Simulation summary

* Al9Ni2 [P21/c, monoclinic], substitutional Zn impurity at the Al site (Zn_Al) (site 5 of 5), substituted fraction x = 1/36: HSE06 density of states within about 0.4 eV of the Fermi level 0.269 states/eV per atom
* TiMoSi4 [C2/m]: rev-vdW-DF2 density of states within about 0.4 eV of the Fermi level 0.464 states/eV per atom
* NiMoSrP2 [I-4m2, tetragonal]: MS-B86bl density of states within about 0.4 eV of the Fermi level 0.485 states/eV per atom
* IrO3 [R-3c, rhombohedral], neutral vacancy on the O sublattice (V_O), 32-site supercell: LDA density of states within about 0.4 eV of the Fermi level 0.589 states/eV per atom